With r2SCAN, we obtain for ordered Cd0.5Hg0.5Se (#160) a lowest zone-centre optic mode frequency (negative when imaginary) of 18.77 1/cm.
Calculations on BeAgAuGeS4 (#82) with CAM-B3LYP+SOC yield a lowest zone-centre optic mode frequency (negative when imaginary) of -36.45 1/cm.
With SevenNet-0 (machine-learned potential), we obtain for cobalt aluminum germanide (Co2Al2Ge) (#164) a lowest zone-centre optic mode frequency (negative when imaginary) of 105.1 1/cm.
With r2SCAN, we obtain for the Pt-Cd-Ag compound Pt6CdAg3 (#6) ((010) biaxial strain, ε = +0.75%) a lowest zone-centre optic mode frequency (negative when imaginary) of 33.36 1/cm.
Calculations on ordered In0.75Ga0.25P (#6) with r2SCAN yield a lowest zone-centre optic mode frequency (negative when imaginary) of 55.03 1/cm.
With PET-OMAD-S (machine-learned potential), we obtain for the Pt-Al-Pb compound PtAlPb (#216) a lowest zone-centre optic mode frequency (negative when imaginary) of 134.0 1/cm.
With LDA, we obtain for Pb4SSe2Te (#123) ((001) biaxial strain, ε = +0.5%) a lowest zone-centre optic mode frequency (negative when imaginary) of -54.63 1/cm.
Calculations on titanium germanide (TiGe) (#198) with PET-OMAD-S (machine-learned potential) yield a lowest zone-centre optic mode frequency (negative when imaginary) of 84.54 1/cm.
Calculations on TeBr3 (#8) (under 1 GPa pressure) with PET-OMat-S+D3(BJ) (machine-learned potential) yield a lowest zone-centre optic mode frequency (negative when imaginary) of 33.17 1/cm.
With HISS, we obtain for D022 vanadium trialuminide (#139) ((110) biaxial strain, ε = +0.5%) a lowest zone-centre optic mode frequency (negative when imaginary) of 231.9 1/cm.
Calculations on strontium cadmium mercury arsenide (Sr4CdHgAs4) (#8) ((001) biaxial strain, ε = -0.5%) with r2SCAN yield a lowest zone-centre optic mode frequency (negative when imaginary) of 46.84 1/cm.
Calculations on TlLiCu2Br4 (I222) with vdW-DF-C09 yield a lowest zone-centre optic mode frequency (negative when imaginary) of 22.82 1/cm.